DFT results

Cs2Li4Se2S (I4/mmm), (001) surface by DD-RSH-CAM, as a correction to r2SCAN => DD-RSH-CAM ionization potential of the most stable surface 2.72 eV, E_vac − E_CBM (DD-RSH-CAM) -1.66 eV
(100)-oriented Cs4F3Sn surface (I-43m) by DD-RSH-CAM, as a correction to r2SCAN => DD-RSH-CAM ionization potential of the most stable surface 3.02 eV, E_vac − E_CBM (DD-RSH-CAM) -0.66 eV